First-principles data

With DFT (PBEsol), we obtain for the point defect La(Sr) in SrTi₄O₈ (R3̄m) (1 in 4) a D(E) averaged from about 0.4 eV below to about 0.4 eV above E_F of 0.536 states/eV per atom.

With r2SCAN meta-GGA, we obtain for K₃TiTa₂O₉ (P3̄m1) a D(E) averaged from about 0.4 eV below to about 0.4 eV above E_F of 0.373 states/eV per atom.

Calculations on Hf₂Zr₂TaSe₁₀ (P3̄m1) with rev-vdW-DF2 yield a D(E) averaged from about 0.4 eV below to about 0.4 eV above E_F of 0.229 states/eV per atom.

With DFT (PBEsol), we obtain for a neutral Pd vacancy in L11 PdAg (R-3m) (32-atom cell) a D(E) averaged from about 0.4 eV below to about 0.4 eV above E_F of 0.501 states/eV per atom.

With OFR2, we obtain for Y₅Rh₂Pt (Fmmm) a D(E) averaged from about 0.4 eV below to about 0.4 eV above E_F of 0.827 states/eV per atom.

With DFT (PBEsol), we obtain for a neutral Ir vacancy (site 2 of 3) in W4Ir5Zn (P4/mmm) (40-atom cell) a D(E) averaged from about 0.4 eV below to about 0.4 eV above E_F of 0.518 states/eV per atom.

Calculations on a neutral Au-on-Ga antisite (4-fold site) in Ca2MgAu4Ga3 (P-4m2) (30-atom cell) with DFT (PBEsol) yield a D(E) averaged from about 0.4 eV below to about 0.4 eV above E_F of 0.428 states/eV per atom.

With BEEF-vdW, we obtain for the point defect Cr(Mn) in TiW₂Mn (F4̄3m) (1 in 8) a D(E) averaged from about 0.4 eV below to about 0.4 eV above E_F of 0.714 states/eV per atom.

With r2SCAN+D3(BJ)+SOC, we obtain for La₂Pd₄CuGa₃ (P4̄m2) a D(E) averaged from about 0.4 eV below to about 0.4 eV above E_F of 0.612 states/eV per atom.

Calculations on the point defect V(Cu)[0] in MgScNiCu (F4̄3m) (32-atom cell) with MGGAC yield a D(E) averaged from about 0.4 eV below to about 0.4 eV above E_F of 0.644 states/eV per atom.

Calculations on the point defect Ni(Zn) (5-fold site) in Sr₂Au₄AgZn₃ (C222) (1 in 9) with HSE12s yield a D(E) averaged from about 0.4 eV below to about 0.4 eV above E_F of 0.347 states/eV per atom.

With r2SCAN meta-GGA, we obtain for the point defect V(Ir)[0] (12-fold site) in Y₂Ir₅P₂ (P4/mmm) (36-atom cell) a D(E) averaged from about 0.4 eV below to about 0.4 eV above E_F of 0.352 states/eV per atom.

With HSE06+D3(BJ), we obtain for the point defect P(S) (next to 1 Mo and 2 Re) in NbMo₂ReS₈ (Pmm2) (1 in 16) a D(E) averaged from about 0.4 eV below to about 0.4 eV above E_F of 0.161 states/eV per atom.

Calculations on MnCo₂Ge (Fm3̄m) with SCAN+rVV10 yield a D(E) averaged from about 0.4 eV below to about 0.4 eV above E_F of 0.364 states/eV per atom, a spin polarization ratio near the Fermi energy of 68.12 % and a maximum local spin moment of 3.188 μ_B. As measured, MnCo2Ge (Fm-3m) has an ordered moment of 3.6 μB (L21, for Mn).

With SOGGA, we obtain for the point defect Pd(Fe) in Fe₂B (I4/mcm) (1 in 16) a D(E) averaged from about 0.4 eV below to about 0.4 eV above E_F of 0.805 states/eV per atom, a spin polarization ratio near the Fermi energy of -13.15 %, a net μ_spin per cell of 26.27 μ_B and a maximum local spin moment of 1.935 μ_B.

Calculations on Ta₂AlC MAX phase (P6₃/mmc) with TM yield a D(E) averaged from about 0.4 eV below to about 0.4 eV above E_F of 0.317 states/eV per atom.

With optB88-vdW, we obtain for BaCuBi (P-6m2) a D(E) averaged from about 0.4 eV below to about 0.4 eV above E_F of 0.246 states/eV per atom.

With optB86b-vdW, we obtain for the point defect Au(Ni)[0] (next to 2 Au, 4 Ni and 6 Zn) in Ni₆AuZn₅ (P2/m) (24-atom cell) a D(E) averaged from about 0.4 eV below to about 0.4 eV above E_F of 0.397 states/eV per atom.

Calculations on the point defect Ni(Pt)[0] (site 2 of 4) in TiPt₄Ni₃Si₈ (Pm) (32-atom cell) with v2-sregTM yield a D(E) averaged from about 0.4 eV below to about 0.4 eV above E_F of 0.420 states/eV per atom.

With HSE06 hybrid DFT, we obtain for B substituting for O (next to 1 Ru) in Ba3Ru2BiO9 (P-3m1) (1 in 18) (remark: doubtful: the cells may differ in a second way, such as a distortion that only some of them made, so their differences needn't come from the stated change) a D(E) averaged from about 0.4 eV below to about 0.4 eV above E_F of 0.186 states/eV per atom.

With HSE06 hybrid DFT, we obtain for arsenic-site bromine (6-fold site) in WAs₂ (No. 12) (4.17% Br) a D(E) averaged from about 0.4 eV below to about 0.4 eV above E_F of 0.305 states/eV per atom.

Calculations on Sr2Cu4GaSn3 (P-4m2) with r2SCAN+SOC yield a D(E) averaged from about 0.4 eV below to about 0.4 eV above E_F of 0.406 states/eV per atom.

Calculations on the point defect V(Pd)[0] (site 1 of 2) in Sc₅Pd₄Au (P4/mmm) (40-atom cell) with r2SCAN+SOC yield a D(E) averaged from about 0.4 eV below to about 0.4 eV above E_F of 0.663 states/eV per atom.

With SCAN+rVV10, we obtain for the point defect V(Hf)[0] (site 2 of 4) in Hf₄Ti₂CN₅ (P1) (24-atom cell) a D(E) averaged from about 0.4 eV below to about 0.4 eV above E_F of 0.267 states/eV per atom.

Calculations on Hf4Co7Si6 (Im-3m) with DFT (PBEsol) yield a D(E) averaged from about 0.4 eV below to about 0.4 eV above E_F of 0.501 states/eV per atom.

Calculations on Mg₂HfPd₉ (P4/mmm) with BEEF-vdW yield a D(E) averaged from about 0.4 eV below to about 0.4 eV above E_F of 0.798 states/eV per atom.

Calculations on Hf₄Mn (I4/m) with DFT (PBEsol) yield a D(E) averaged from about 0.4 eV below to about 0.4 eV above E_F of 1.036 states/eV per atom.

Calculations on a neutral Al vacancy (site 1 of 2) in TaRu5Al4 (P-1) (30-atom cell) with HSEsol yield a D(E) averaged from about 0.4 eV below to about 0.4 eV above E_F of 0.527 states/eV per atom.

With DFT (PBEsol), we obtain for HfTiPd₂Ge₄ (P4mm) a D(E) averaged from about 0.4 eV below to about 0.4 eV above E_F of 0.554 states/eV per atom.

With HSEsol, we obtain for Nb substituting for Pt in VPt3 (Pm-3m) (1 in 24) a D(E) averaged from about 0.4 eV below to about 0.4 eV above E_F of 0.443 states/eV per atom, a spin polarization ratio near the Fermi energy of 31.22 % and a maximum local spin moment of 1.871 μ_B.

Calculations on a neutral Ga vacancy in Ta3GaC2 (P63/mmc) (48-atom cell) with r2SCAN meta-GGA yield a D(E) averaged from about 0.4 eV below to about 0.4 eV above E_F of 0.312 states/eV per atom.

With HSE06 hybrid DFT, we obtain for P substituting for Si (site 8 of 8) in Si4CGe3 (Pmm2) (6.25% P) a D(E) averaged from about 0.4 eV below to about 0.4 eV above E_F of 0.093 states/eV per atom.